Calculated properties

S4 Sc2 Sr1 (I422, no. 97) by DFT (r2SCAN) (remark: without LO-TO splitting) => highest-frequency Γ mode without LO–TO splitting 402 cm-1
Al1 Ga1 In2 P4 (Pm, no. 6), uniaxially strained by -1% along [010] by GFN1-xTB (tight binding) (remark: without LO-TO splitting) => highest-frequency Γ mode without LO–TO splitting 381 cm-1
Al1 Ga1 Na2 Se4 (I-42m, no. 121) by r2SCAN+D3(BJ)-ATM (remark: without LO-TO splitting) => highest-frequency Γ mode without LO–TO splitting 379 cm-1
Cd3 Hg1 S2 Se2 (R3m, no. 160), biaxial ε_∥ = +1%, (10-10) plane by Stillinger-Weber (force field) (remark: without LO-TO splitting) => highest-frequency Γ mode without LO–TO splitting 354 cm-1
C1 Ta1 V1 (P31m, no. 157) by SevenNet-0 (machine-learned potential) (remark: without LO-TO splitting) => highest-frequency Γ mode without LO–TO splitting 559 cm-1
Ag1 Ti1 (Pmma, no. 51) by HISS (remark: doubtful; without LO-TO splitting) => highest-frequency Γ mode without LO–TO splitting 213 cm-1
As8 Ge1 Mg4 Sn3 (P1, no. 1) by PET-OMAD-S (machine-learned potential) (remark: without LO-TO splitting) => highest-frequency Γ mode without LO–TO splitting 292 cm-1
Ba2 H4 Pd1 (I4/mmm, no. 139) by DFT (r2SCAN) (remark: without LO-TO splitting) => highest-frequency Γ mode without LO–TO splitting 1764 cm-1
Be1 Pb1 S2 (Pmc21, no. 26) by DFT (PBEsol) (remark: without LO-TO splitting) => highest-frequency Γ mode without LO–TO splitting 569 cm-1
Al1 Pt5 Si1 (P4/mmm, no. 123) by DFT (PBEsol) (remark: without LO-TO splitting) => highest-frequency Γ mode without LO–TO splitting 386 cm-1
hcp Ni by BEEF-vdW (remark: without LO-TO splitting) => highest-frequency Γ mode without LO–TO splitting 279 cm-1
Hg1 K2 Se4 Sn1 (I-42m, no. 121), biaxial ε_∥ = -1.5%, (001) plane by PET-MAD-S 1.6 (machine-learned potential) (remark: without LO-TO splitting) => highest-frequency Γ mode without LO–TO splitting 235 cm-1
Hg4 S4 Sn1 Te1 (R3m, no. 160) by PET-OMat-S (machine-learned potential) (remark: without LO-TO splitting) => highest-frequency Γ mode without LO–TO splitting 186 cm-1
LiGaS2 (I-42d) by DFT (PBEsol) (remark: without LO-TO splitting) => highest-frequency Γ mode without LO–TO splitting 381 cm-1
rhombohedral Ni3C, biaxial ε_∥ = +1.2%, (0001) plane by DFT (PBEsol) (remark: without LO-TO splitting) => highest-frequency Γ mode without LO–TO splitting 700 cm-1
Al2 As3 Bi1 Ga2 (Cmm2, no. 35) by DFT (LDA) (remark: without LO-TO splitting) => highest-frequency Γ mode without LO–TO splitting 350 cm-1
Hg3 Te4 Zn1 (R3m, no. 160) by Stillinger-Weber (force field) (remark: without LO-TO splitting) => highest-frequency Γ mode without LO–TO splitting 262 cm-1
HgMoO4 (C2/c), +1.2% biaxial strain in the (100) plane by DFT (PBEsol) (remark: without LO-TO splitting) => highest-frequency Γ mode without LO–TO splitting 915 cm-1
Sc2GeSe4 (Fd-3m) by DFT (r2SCAN) (remark: without LO-TO splitting) => highest-frequency Γ mode without LO–TO splitting 281 cm-1
Li1 S1 Sc1 Te1 (P3m1, no. 156), cell parameters taken from LiLuSTe by hybrid DFT (HSE06) (remark: without LO-TO splitting) => highest-frequency Γ mode without LO–TO splitting 344 cm-1
Cd1 Cs1 I6 Y1 (P312, no. 149) by DFT (PBEsol) (remark: without LO-TO splitting) => highest-frequency Γ mode without LO–TO splitting 173 cm-1
Ba2Ag2AsSb (P-6m2) by hybrid DFT (HSE06) (remark: without LO-TO splitting) => highest-frequency Γ mode without LO–TO splitting 162 cm-1
Ga5PAsSb3 (R3m), +1.6% biaxial strain in the (10-10) plane by DFT (PBEsol) (remark: without LO-TO splitting) => highest-frequency Γ mode without LO–TO splitting 328 cm-1
Ca1 Co2 Si2 (I4/mmm, no. 139), biaxial ε_∥ = +1.2%, (001) plane by DFT (r2SCAN) (remark: without LO-TO splitting) => highest-frequency Γ mode without LO–TO splitting 390 cm-1
Co1 O12 Y6 (R-3, no. 148) by SevenNet-l3i5 (machine-learned potential) (remark: without LO-TO splitting) => highest-frequency Γ mode without LO–TO splitting 583 cm-1
As1 Br1 Sr2 (R-3m, no. 166) by DFT (r2SCAN) (remark: without LO-TO splitting) => highest-frequency Γ mode without LO–TO splitting 160 cm-1
Ni2 Si2 Sr1 (I4/mmm, no. 139) by DFT (PBEsol) (remark: without LO-TO splitting) => highest-frequency Γ mode without LO–TO splitting 352 cm-1
AgSbTe (C2/c) by DFT (PBEsol) (remark: without LO-TO splitting) => highest-frequency Γ mode without LO–TO splitting 174 cm-1
Cl1 F1 Ge1 (Pnma, no. 62) by r2SCAN+rVV10 (remark: without LO-TO splitting) => highest-frequency Γ mode without LO–TO splitting 355 cm-1
Cd2 Hg1 Te4 Zn1 (P3m1, no. 156) by DFT (PBEsol) (remark: without LO-TO splitting) => highest-frequency Γ mode without LO–TO splitting 180 cm-1
CoPSe (P213), on the lattice of RhPSe by DFT (PBEsol) (remark: without LO-TO splitting) => highest-frequency Γ mode without LO–TO splitting 338 cm-1
Ag1 Cd2 Ga1 Se4 (I-42m, no. 121) by DFT (r2SCAN) (remark: without LO-TO splitting) => highest-frequency Γ mode without LO–TO splitting 236 cm-1